| Compound | Space group | Case | observed | Functional | Remark | Result |
|---|---|---|---|---|---|---|
| GaAlBaO4 | P1 | - | - | r2SCAN meta-GGA | doubtful: the cell and its end members may not have kept one structure | ΔE_mix vs. C2 BaAl2O4 and C2 BaGa2O4 6.231 meV atom⁻¹ |
| IrSbP | P21/c | (001) in-plane biaxial strain of +3%, no out-of-plane cell relaxation | - | r2SCAN meta-GGA | - | average nearest-neighbor distance 2.463 Å; shortest P nearest-neighbour distance 2.383 Å; d_max from P to its first coordination shell 2.622 Å |
| Ga4In2As3Sb3 | P3m1 | - | - | HSE12 | - | computed smallest valence-to-conduction band gap at the same k-point 0.384 eV |
| InZnF5 | C2/c | - | - | HSE06 hybrid DFT | - | mean interatomic distance between zinc and its 6 nearest neighbouring atoms 2.028 Å |
| Ba2CaB2O6 | R-3m | - | - | DFT-LDA | - | computed smallest valence-to-conduction band gap at the same k-point 4.614 eV |
| SnCaSc2O6 | R3 | - | - | r2SCAN meta-GGA | - | electron effective mass 0.59 m₀ |
| Cd4MgSe5 | I-4 | - | - | HSE06 hybrid DFT | - | crystallographic density D_x 5.074 g/cm3; average nearest-neighbor distance 2.619 Å; a-axis lattice constant 9.652 Å; lattice parameter c 6.105 Å; mean interatomic distance between selenium and its 4 nearest neighbouring atoms 2.644 Å |
| SnZnS2 | R3m | +0.75% biaxial strain in the (0001) plane | - | r2SCAN+rVV10 | - | mean atomic volume 25 Å³ per atom |
| Sn4Cu2Ni | C2/m | +2% [001] uniaxial strain | - | r2SCAN meta-GGA | - | mean atomic volume 19 Å³ per atom |
| BaNaSeF | P4/nmm | - | - | DFT (PBEsol) | - | lowest optical-branch frequency at the BZ center (negative for an imaginary mode) 63.57 cm-1; average high-frequency dielectric constant 4.174; long-wavelength index of refraction (isotropic average) 2.043 |
| SnCoCl2F4 | P-1 | - | - | DFT (PBEsol) | - | enthalpy of formation -1.7 eV/atom |
| Zr6Cr3Ir2Pt | Cmmm | - | - | AM05 | - | density of states N(E) averaged over approximately E_F ± 0.4 eV 0.823 states/eV per atom; spin polarisation near the Fermi level -35.62 %; maximum site-projected spin moment 1.216 Bohr magnetons |
| AgKO2 | C2/c | under biaxial strain of +1.5% in the (001) plane | - | DFT (PBEsol) | - | mean atomic volume 20 Å³ per atom |
| ZnBaOTe | P3m1 | - | - | r2SCAN meta-GGA | - | computed smallest valence-to-conduction band gap at the same k-point 2.446 eV |
| Al5N2As3 | Cm | - | - | PET-OMAD-S (machine-learned potential) | - | Voigt–Reuss–Hill shear modulus 51.18 GPa; VRH-averaged elastic modulus E 130.9 GPa; Poisson's ratio (Hill) 0.279; longitudinal acoustic velocity (polycrystalline average) 6.591 km s⁻¹; polycrystalline transverse sound velocity 3.652 km s⁻¹; elastic Debye temperature θ_D 473.1 K |
| Na2ZrCl6 (sodium hexachlorozirconate) | R-3 | - | - | rVV10 | - | computed band gap E_g 3.4 eV |
| Al2MgSe4 | Cccm | - | - | DFT (PBEsol) | - | electron effective mass 0.16 m₀ |
| CaSF | C2/m | on the lattice of BaSF | - | HSEsol+SOC | - | lowest optical-branch frequency at the BZ center (negative for an imaginary mode) -74.02 cm-1 |
| CuInO2 | R-3m | on the lattice of CuTlO2 | - | AM05 | - | computed band gap E_g 0.0 eV |
| Al2MgSe3S | Cm | - | - | r2SCAN meta-GGA | - | enthalpy of formation -1.2 eV/atom |
| MoC (molybdenum monocarbide) | Cmcm | under an applied pressure of 4 GPa | MoC (NaCl type, Fm-3m) at ambient pressure: band gap 0 eV (a metal, no gap) | HSE06 hybrid DFT | - | computed band gap E_g 0.0 eV |
| NbFeNiSi2 | I-4m2 | on the lattice of ZrFeNiSi2 | - | HSE06 hybrid DFT | - | computed band gap E_g 0.0 eV |
| Ti4C3N | Cmmm | - | - | r2SCAN+SOC | - | mean atomic volume 10 Å³ per atom |
| GaPdO2 | R-3m | - | - | DFT (PBEsol) | - | mean atomic volume 11 Å³ per atom |